DFT results

compound & system & method & result \\
\hline
aqueous [SnCl(OH)4(H2O)]⁻ & octahedral, singlet & B3LYP-D4/C-PCM with no outer waters & interatomic distance between bonded tin and chlorine atoms 2.492 angstrom; shortest tin–hydroxide bond length 2.045 angstrom; longest Sn–OH bond length 2.054 angstrom; Sn–O_w bond distance 2.389 angstrom \\
aqueous [SnCl2(H2O)2] & seesaw, singlet & B3LYP-D4/C-PCM with no outer waters & interatomic distance between bonded tin and chlorine atoms 2.533 angstrom; Sn–O_w bond distance 2.582 angstrom \\
[SnCl3]− in water & trigonal pyramidal, singlet & B3LYP-D4/C-PCM with no outer waters & interatomic distance between bonded tin and chlorine atoms 2.557 angstrom \\